Relaxed structures from a DFT study of the gas-phase reaction WF6 + Si(OOH)(OSiH3)3 → W(OOSi(OSiH3)3)F5 + HF; second reactant: a molecular model of a hydroperoxide, surface modeled: silica

They can include metastable forms and fragments. Learned potentials proposed many of the starting structures.

A free molecule (5 F, 9 H, 5 O, 4 Si and 1 W atoms, singlet), relaxed in ωB97X-D3(BJ):
24
pbc="F F F"
W -1.563 -0.571 2.014
F -0.011 0.405 2.312
F -1.59 -1.225 3.739
F -0.42 -2.038 1.743
F -2.964 -1.637 1.499
F -2.633 0.706 2.857
O -1.995 0.649 0.569
O -1.17 -0.363 -0.024
Si 0.212 0.244 -0.895
O 1.233 -0.975 -0.78
Si 2.355 -1.69 0.216
H 3.671 -1.561 -0.454
H 2.378 -0.987 1.518
H 1.998 -3.115 0.371
O -0.311 0.456 -2.389
Si -0.678 -0.465 -3.717
H -1.259 -1.755 -3.272
H -1.655 0.294 -4.528
H 0.562 -0.705 -4.492
O 0.683 1.602 -0.237
Si 0.764 2.899 0.783
H -0.541 3.096 1.448
H 1.098 4.079 -0.049
H 1.838 2.656 1.771
